Computed values

* a-InGaZnO (In:Ga:Zn = 3:2:1), O atom (bonded to 1 In and 2 Ga; 3.62 Å from the defect) at an O vacancy holding two H (charge +2; as one H on metal and a hydroxyl; the missing O was bonded to 2 In and 1 Zn; nearest metals In at 1.9 Å, Zn at 2.3 Å, In at 2.6 Å, Ga at 2.9 Å and Ga at 3.3 Å): DFT (r2SCAN) (remark: such values missed their lab check; a learned potential made the glass) quadrupole coupling C_Q of ¹⁷O 5.49 MHz, field-gradient asymmetry η 0.21